Simulation summary

With LAK on r2SCAN geometries, we obtain for an O atom (neighbours Ga at 1.86 Å (which has 4 O), Ga at 1.94 Å (6 O), Zn at 1.98 Å (4 O), In at 2.40 Å (6 O); 3.49 Å from the defect) at interstitial H (charge -1; as H on metal; nearest metals Zn at 1.7 Å, In at 2.0 Å, Ga at 2.5 Å, Zn at 3.0 Å and In at 3.1 Å) in amorphous In-Ga-Zn oxide (In:Ga:Zn = 4:2:3) (remark: such values missed their lab check; a learned potential made the glass; usually not the lowest form at this charge; includes a lasting rearrangement of the glass) a quadrupole coupling C_Q of ¹⁷O of -2.22 MHz and a field-gradient asymmetry η of 0.78.